DFT results

## ScLaN2 in Cmmm, orthorhombic
MS0 results
remark: doubtful: it includes the strain energy of another functional's geometry
heat of formation: -1.51 eV atom⁻¹

## Bi3O4Br in P4/mmm, tetragonal
MACE-MPA-0 (machine-learned potential) results
heat of formation: -1.39 eV atom⁻¹

## Ba2MnH7 in Cm
RPA@r2SCAN results
remark: doubtful: it includes the strain energy of another functional's geometry
heat of formation: -0.37 eV atom⁻¹

## SrIn2O4 in Pnma
r2SCAN+D3(BJ)-ATM results
heat of formation: -2.29 eV atom⁻¹

## AlIn6P4As3 in R3m, rhombohedral
DFT-PBEsol results
heat of formation: -0.23 eV atom⁻¹

## ordered Mg0.75Zn0.25O in Imm2, orthorhombic
optPBE-vdW results
heat of formation: -2.60 eV atom⁻¹

## InYS2 in R-3m, rhombohedral
r2SCAN+rVV10 results
remark: doubtful: it includes the strain energy of another functional's geometry
heat of formation: -1.68 eV atom⁻¹

## CdK2GeS4 in I-4, tetragonal
rev-vdW-DF2 results
heat of formation: -0.94 eV atom⁻¹

## hafnium tetrabromide in P2/c, monoclinic
DFT (LDA) results
remark: doubtful: it includes the strain energy of another functional's geometry
heat of formation: -1.72 eV atom⁻¹
observed: HfBr4 (Pa-3): formation enthalpy -767.3 kJ/mol (298.15 K)

## HInO2 in R3m, rhombohedral
PBEsol+D3(BJ) results
remark: doubtful
heat of formation: -1.60 eV atom⁻¹

## ZrSrP2O8 in C2/m, monoclinic
DFT-HSE06 results
heat of formation: -2.96 eV atom⁻¹

## MoRhPt in I4mm
DFT-HSE06 results
remark: doubtful: it includes the strain energy of another functional's geometry
heat of formation: -0.31 eV atom⁻¹

## Ba4P2IBr in P2/m, monoclinic
LAK results
heat of formation: -1.81 eV atom⁻¹

## GaCuSTe in I212121, orthorhombic
DFT (LDA) results
heat of formation: -0.36 eV atom⁻¹

## Ba2Bi2O5 in P21/c
DFT (LDA) results
heat of formation: -2.26 eV atom⁻¹

## Y2WN4 in Fddd
DFT-PBEsol results
heat of formation: -1.31 eV atom⁻¹

## InAlGa2S6 in Cm
DFT-r2SCAN results
heat of formation: -0.89 eV atom⁻¹

## TaZrCGe in P-6m2
rev-vdW-DF2 results
heat of formation: -0.72 eV atom⁻¹

## Mg4CdO5 in C2/m
DFT-PBEsol results
heat of formation: -2.42 eV atom⁻¹

## C4Te6 in P21/c
rVV10 results
heat of formation: 0.81 eV atom⁻¹

## cubic perovskite PTO
TPSS results
heat of formation: -2.37 eV atom⁻¹
observed: PbTiO3 (P4mm): formation enthalpy -1195 kJ/mol (298 K)

## Zn2TaSi in P4/mmm, tetragonal
DFT-PBEsol results
heat of formation: -0.08 eV atom⁻¹

## Cd2Pb3S2Te3 in R3m
DFT-r2SCAN results
heat of formation: -0.46 eV atom⁻¹

## CaIrGe3 in I4mm
rev-vdW-DF2 results
remark: doubtful: it includes the strain energy of another functional's geometry
heat of formation: -0.43 eV atom⁻¹

## ordered HgSe0.5Te0.5 in I-42d, tetragonal
DFT-PBEsol results
heat of formation: -0.17 eV atom⁻¹

## Sc2AsTe in R3m, rhombohedral
DFT-r2SCAN results
heat of formation: -1.49 eV atom⁻¹

## NbHf3CN3 in Pm-3m, cubic
DFT-r2SCAN results
heat of formation: -1.54 eV atom⁻¹

## Ni3Mo in Pmmm, orthorhombic
DFT-r2SCAN results
heat of formation: 0.04 eV atom⁻¹

## La2LuSnN in P4/mmm
vdW-DF results
heat of formation: -1.02 eV atom⁻¹

## Sn2Pb2Se3Te in Cm, monoclinic
r2SCAN+rVV10 results
heat of formation: -0.50 eV atom⁻¹

## InZrHfN in P-3m1, trigonal
r2SCAN+D3(BJ)-ATM results
heat of formation: -1.21 eV atom⁻¹

## MgCaSe2 in R3m, rhombohedral
RPA@r2SCAN results
heat of formation: -1.80 eV atom⁻¹